Simulation summary

Q: What does HSE06 (relaxed in HSE06) give for N on O's site in amorphous InGaZnO4 (at an O site originally bonded to Ga at 1.92 Å, Zn at 2.00 Å, Ga at 2.11 Å, In at 2.25 Å) (remark: a learned potential made the glass; not checked against measurements, and a related check on crystals missed; one site in one model)?
A: The reaction energy of filling the O vacancy (negative if favourable) (from ½N2, charge 0 when empty and -1 when filled, Fermi level at the conduction band minimum) is -0.49 eV and the reaction energy of filling the O vacancy (negative if favourable) (from ½N2, charge +2 when empty and -1 when filled, Fermi level at the conduction band minimum) is -0.18 eV.